First-principles data

Calculations on AsH3 adsorbed on the clean RuAl(110) surface (coverage 1.00 per nm², reacted: split into AsH (on Al and Ru) and 2 × H (on Ru), 2 As-H bonds opened) with r²SCAN+rVV10 (remark: this method missed its lab check; other products may be lower) yield a reactive adsorption energy E_ads vs. gas-phase adsorbate (more negative = stronger binding) of -3.65 eV.

Calculations on Ti in place of one Si atom 2.7 Å below the Si-terminated hexagonal MoSi2(10-11) surface with rev-vdW-DF2 (remark: this method missed its lab check on pure metals) yield a ΔE_sub (Ti from Ti(s), Si to Si(s)) of 0.17 eV and a ΔE_seg (this site minus the equivalent site at 4.5 Å depth) of -0.32 eV.

Calculations on the reaction Hf(N(CH3)2)(NH2)* → Hf(HN(CH3)2)(NH)* on Hf/N-terminated HfN(100) with rev-vdW-DF2 (remark: this method puts whole depositions too far uphill; the program warned about an electronic state) yield a ΔEr (each adsorbed species calculated separately) of 1.18 eV.

With r²SCAN+rVV10, we obtain for a shorted capacitor of wurtzite AlN (0001) between V-ended VN(111) electrodes (8 cation planes thick, rock-salt VN strained to fit the film, abrupt single-domain model) (remark: not checked against measurements; the electrode is strained by up to 5.6%; an electrode reconstructed) an out-of-plane E-field in the film (negative if depolarizing) of 7.8 MV/cm.

Calculations on the gas-phase electron-impact dissociative ionization Ni(O)H + e⁻ → H⁺ + NiO + 2e⁻ with r²SCAN-D4//ωB97X-D3(BJ) (remark: not checked against measurements; a ground state's spin is unsure) yield a thermochemical threshold at 0 K of 15.65 eV.

With r²SCAN (VASP), we obtain for As on Si's site at the intrinsic stacking fault on (111) in Si in Fd-3m (charge state +1, relative to its bulk site) (remark: not checked against measurements; may be wrong, to judge by measurements) an E_site at d = 0.4 Å from the fault center (hexagonal layer) of -0.001 eV, an E_site at d = 2.8 Å from the fault center (hexagonal layer) of -0.007 eV, a segregation energy in a cubic-stacked layer 3.6 Å from the fault centre of 0.008 eV, a segregation energy in a cubic-stacked layer 5.9 Å from the fault centre of 0.005 eV and a segregation energy in a cubic-stacked layer 9.8 Å from the fault centre of 0.001 eV.

Calculations on a Zn atom (neighbours O at 1.93, 1.93, 2.03 and 2.04 Å; nearest metal Zn at 2.82 Å; 4.08 Å from the defect) at an O vacancy holding two H (charge +1; as two H on metals; the missing O was bonded to 4 Zn; nearest metals Zn at 1.8 Å, Zn at 1.9 Å, Zn at 2.3 Å, Zn at 2.4 Å and Zn at 3.1 Å) in amorphous In-Zn oxide (In:Zn = 1:5) with HSE06 on r²SCAN geometries (remark: a learned potential made the glass; the structure isn't a minimum in HSE06; this form is never the stable one in HSE06) yield a s-channel spin population in the atom's projector augmented-wave sphere of -0.002 electrons, a p-projected spin density integrated over the atomic PAW sphere of 0.004 electrons and a d spin density integrated over the atom's PAW sphere of 0.011 electrons.

Calculations on the Co + As system (two neutral atoms in free space) (lowest electronic state found, unrestricted calculation) with scalar-relativistic CCSD(T) (remark: unlike r2SCAN's) yield a N↑ − N↓ at 1.2 Å separation of 0.00, a N↑ − N↓ at 1.6 Å separation of 0.00, a N↑ − N↓ at 1.8 Å separation of 0.00 and a N↑ − N↓ at 2 Å separation of 2.